DFT results

Mn3Te8 (R-3) / r2SCAN+rVV10 / closest Te–Te contact distance: 2.76 Å / shortest Mn–Te bond length: 2.84 Å